Calculated properties

OsTeSe in Pmn21 was studied in LDA, where its calculated band gap equals 0.6 eV.